Simulation summary

crystal, case, functional, result
neutral Ru atom interacting with a neutral Cs atom in vacuum, lowest unrestricted SCF solution located, scalar-relativistic r2SCAN, ⟨S²⟩ value at R = 0.8 Å 0.75; ⟨S²⟩ value at R = 0.9 Å 0.75; ⟨S²⟩ value at R = 1 Å 0.75; ⟨S²⟩ value at R = 1.1 Å 0.75; ⟨S²⟩ value at R = 1.2 Å 0.75; ⟨S²⟩ value at R = 1.3 Å 0.75
neutral S atom interacting with a neutral I atom in vacuum, lowest unrestricted SCF solution located, scalar-relativistic r2SCAN, ⟨S²⟩ value at R = 0.25 Å 0.75; ⟨S²⟩ value at R = 0.3 Å 3.75; ⟨S²⟩ value at R = 0.35 Å 0.75; ⟨S²⟩ value at R = 0.4 Å 0.76; ⟨S²⟩ value at R = 0.45 Å 0.77; ⟨S²⟩ value at R = 0.5 Å 3.76
neutral Mo atom interacting with a neutral Bi atom in vacuum, lowest unrestricted SCF solution located, scalar-relativistic r2SCAN, ⟨S²⟩ value at R = 1.5 Å 3.77; ⟨S²⟩ value at R = 1.6 Å 3.77; ⟨S²⟩ value at R = 1.8 Å 3.83; ⟨S²⟩ value at R = 2 Å 3.95; ⟨S²⟩ value at R = 2.2 Å 4.24; ⟨S²⟩ value at R = 2.4 Å 4.70
neutral C atom interacting with a neutral Y atom in vacuum, lowest unrestricted SCF solution located, scalar-relativistic r2SCAN, ⟨S²⟩ value at R = 1.5 Å 0.75; ⟨S²⟩ value at R = 1.6 Å 0.76
an isolated pair of neutral Mg and Hf atoms, "lowest electronic state found, spin-unrestricted", scalar-relativistic r2SCAN, ⟨S²⟩ value at R = 2 Å 6.02; ⟨S²⟩ value at R = 2.2 Å 6.02; ⟨S²⟩ value at R = 2.4 Å 2.48; ⟨S²⟩ value at R = 2.6 Å 2.35; ⟨S²⟩ value at R = 2.8 Å 2.25
neutral Te atom interacting with a neutral Hg atom in vacuum, lowest unrestricted SCF solution located, scalar-relativistic r2SCAN, ⟨S²⟩ value at R = 0.4 Å 2.01; ⟨S²⟩ value at R = 0.45 Å 2.00; ⟨S²⟩ value at R = 0.5 Å 2.01; ⟨S²⟩ value at R = 0.6 Å 6.01; ⟨S²⟩ value at R = 0.7 Å 1.01; ⟨S²⟩ value at R = 0.8 Å 2.01
an isolated pair of neutral In and Au atoms, "lowest electronic state found, spin-unrestricted", scalar-relativistic r2SCAN, ⟨S²⟩ value at R = 0.4 Å 0.00; ⟨S²⟩ value at R = 0.45 Å 0.00; ⟨S²⟩ value at R = 0.5 Å 2.01; ⟨S²⟩ value at R = 0.6 Å 1.00; ⟨S²⟩ value at R = 0.7 Å 2.01; ⟨S²⟩ value at R = 0.8 Å 2.01
an isolated pair of neutral S and Ta atoms, "lowest electronic state found, spin-unrestricted", scalar-relativistic r2SCAN, ⟨S²⟩ value at R = 2 Å 1.35